Hf3N2O3 (No. 63); hybrid DFT (HSE06); calculated electronic band gap: 4.6 eV